DFT results

compound  case  functional  remark  classical barrier to electron trapping by the defect in charge state +1, from configuration-coordinate curves [eV]
baddeleyite-type hafnium oxide  N–vacancy complex (NO–VO), 4-fold Hf-coordinated O site (mean distance 2.20 Å) and 3-fold Hf-coordinated O site (mean distance 2.08 Å), total magnetic moment 0 μB for q = +1 and 1 μB for q = 0  DFT (r2SCAN)  from an extrapolated curve; such barriers missed their lab check, and real ones can be far lower  0.02